Computed values

Task: estimate the r²SCAN-D4//PBE0-D3(BJ) result for the gas-phase reaction Zn(C2H5)(hfac) → Zn(C2H5) + hfac (hfac: hexafluoroacetylacetonate) (remark: not checked against measurements).
Answer: reaction enthalpy at 298 K 421.8 kJ/mol

Task: estimate the detailed balance with unit sticking on rev-vdW-DF2 result for SiH₃OH(ads) on Mo₃Si(110) with Si termination (remark: this method missed its lab check on binding energies).
Answer: log10 of the desorption rate constant in s⁻¹ (200 °C) 1.3, log10 of the desorption rate constant in s⁻¹ (300 °C) 4.1 and log10 of the desorption rate constant in s⁻¹ (400 °C) 6.1